First-principles data

Ag<sub>3</sub>BaGa<sub>4</sub>PdSr (space group I2<sub>1</sub>2<sub>1</sub>2<sub>1</sub>) was studied in PET-MAD-S 1.6 (machine-learned potential), where its polycrystalline shear wave velocity equals 1.722 km/s and its elastic Debye temperature θ<sub>D</sub> equals 205.2 K.

Cd3Zn2Te4Se (space group Cm) was studied in PBEsol, where its polycrystalline shear wave velocity equals 1.735 km/s, its elastic Debye temperature θ<sub>D</sub> equals 186.0 K and its hole effective mass (harmonic mean over directions) equals 0.147 m0.

GeNb<sub>2</sub>Pd<sub>2</sub>Si (space group Pmn2<sub>1</sub>) was studied in PET-OMat-S (machine-learned potential), where its polycrystalline shear wave velocity equals 2.937 km/s and its elastic Debye temperature θ<sub>D</sub> equals 390.7 K.

Br<sub>2</sub>I<sub>2</sub>LiMnNa (space group C2) was studied in r²SCAN, where its polycrystalline shear wave velocity equals 1.151 km/s and its elastic Debye temperature θ<sub>D</sub> equals 117.9 K.